Simulation summary

Crystal & Symmetry & System & Theory & Remark & Energy of formation [eV per atom] & expt. \\
\hline
In2Al2P3As & Pmm2 & - & LDA & - & -0.4 & - \\
In2Al2SbPAs2 & Pm & - & MACE-MPA-0 (machine-learned potential) & - & -0.3 & - \\
TaNb3AsP3 & Pmm2 & - & PBEsol & doubtful: it includes the strain energy of another functional's geometry & -1.0 & - \\
ZrTa2Ga9 & C2/m & - & LDA & doubtful: it includes the strain energy of another functional's geometry & -0.3 & - \\
ordered SnS0.5Se0.5 & Pmn2_1 & - & PBE & - & -0.4 & - \\
Pb3C2Sn & C222_1 & - & PBE & - & 1.2 & - \\
TiRh & R-3m & - & PBEsol & - & -0.5 & TiRh (phase not stated): formation enthalpy -143 kJ/mol (calorimetry at 1400 K, high-temperature mixing calorimetry) \\
Sn3PtSe8 & C2/m & - & LAK & doubtful: it includes the strain energy of another functional's geometry & -0.4 & - \\
ordered Zr0.5Ti0.5Si2 & Pmmn & - & PET-OMat-S (machine-learned potential) & - & -0.6 & - \\
CsRbO6Cl2 & R3m & - & PBE & - & -0.8 & - \\
Li2GeSe2S & Cc & - & PET-MAD-S 1.6 (machine-learned potential) & - & -0.9 & - \\
Si3GeSn2 & P3m1 & - & PET-OMAD-S (machine-learned potential) & - & 0.2 & - \\
ZrPtSi & Pnma & - & SCAN & doubtful: it includes the strain energy of another functional's geometry & -1.4 & - \\
HfSTe & P6_3mc & - & PBE+D3(BJ) & - & -1.1 & - \\
FePtSi2 & P2_1 & - & SCAN & doubtful: it includes the strain energy of another functional's geometry & -0.4 & - \\
ordered Na0.5Li0.5O2 & P2/m & - & PBE+D3(BJ) & doubtful: it includes the strain energy of another functional's geometry & -0.9 & - \\
Ni2BiAsP2 & P2_1 & - & r2SCAN & doubtful: it includes the strain energy of another functional's geometry & -0.2 & - \\
TiPI & P3m1 & - & LDA & - & -0.8 & - \\
K2LiP & Cmcm & - & PET-OMat-S (machine-learned potential) & - & -0.4 & - \\
W14TaMo & I-42m & - & r2SCAN+rVV10 & doubtful: it includes the strain energy of another functional's geometry & 0.1 & - \\
LuNbO4 & P21 & - & PBE & - & -3.1 & - \\
In2GaAl2P2As3 & Pm & - & PBEsol & - & -0.3 & - \\
WMoS2Te2 & Cm & freestanding sheet, 1-layer slab & LDA & doubtful: it includes the strain energy of another functional's geometry & -0.6 & - \\
RuRh2CoAl4 & P4mm & - & PBEsol & - & -0.9 & - \\
Ir2ZnSi2 & P-3m1 & - & PBEsol & doubtful: it includes the strain energy of another functional's geometry & -0.4 & - \\
Cs2Sn4Cl5Br5 & Cm & - & PBEsol & - & -1.4 & - \\
In4Ga4AsP7 & Pm & - & PET-OMAD-S+D3(BJ) (machine-learned potential) & - & -0.2 & - \\
Ni2AgIn & P-6m2 & - & PBEsol & - & 0.1 & - \\
Ag2GaSn & P-6m2 & - & PBEsol & doubtful: it includes the strain energy of another functional's geometry & 0.1 & - \\
Ti2GeO6 & C2 & - & WC & doubtful: it includes the strain energy of another functional's geometry & -2.5 & - \\
rhombohedral Bi2Se3 & R-3m & sheet, 1 layer & PBE+D3(BJ) & - & -0.3 & - \\
Ba2ZrTiO6 & Fm-3m & - & MACE-MPA-0 (machine-learned potential) & - & -3.3 & - \\